Computed values

## ordered GaTe0.5Se0.5 (P3m1), two-dimensional crystal, 2 layers
PBE+D3(BJ) results
valence band maximum below the vacuum level: 5.0 eV